When the (100) surface of Pd4Au3Sn (I4/mmm) (8.4 Å film) is calculated with DFT (r2SCAN), the average distance from each atom to its closest neighbor is 2.737 Å, the slab thickness d between the centres of the outermost atoms is 6.606 Å and the smallest interatomic separation is 2.655 Å.